* TaNb2WO6 (space group R3): PET-MAD-S 1.6 (machine-learned potential) (remark: doubtful: the cell is unstable against strain in DFT) bulk modulus B 233 GPa
* HgZn3STe3 (space group R3m), on the lattice of HgCd3STe3: HSE calculated minimum direct band gap 0.320 eV
* SrZn2GeSi (space group I4mm): LDA N(E) within ~0.2 eV of EF 0.217 states/eV per atom
* intermetallic MnNiCu (space group No. 107): GGA-PBEsol softest optical mode frequency at q = 0 (negative if unstable) 225.4 1/cm